DFT results

trigonal Bi2 Ca1 Mg2 (P-3m1, trigonal) by r2SCAN+rVV10 -> highest vibration at Γ, without the longitudinal shift 242 cm⁻¹, frequency of the strongest Raman line 88 cm⁻¹, scattering efficiency of the strongest Raman line above 50 cm⁻¹ 3671.6 10⁻⁹ per cm and steradian, scattering efficiency of all the Raman lines above 50 cm⁻¹, longitudinal ones aside 6468.9 10⁻⁹ per cm and steradian, share of the strongest Raman line in the area of all above 50 cm⁻¹, longitudinal ones aside 57 %